* Sc$_3$RhS$_6$ [R-3]: r2SCAN Pugh's ratio B/G 1.59, longitudinal sound velocity v$_L$ 6.23 km s⁻¹, speed of sound (transverse waves) 3.64 km s⁻¹, mean sound speed 4.04 km s⁻¹, Θ$_D$ 445 K, κ$_{min}$ 1.0 W/(m·K)
* La2CuRhO6 [P21/c]: r2SCAN net magnetization 0.20 Bohr magnetons per atom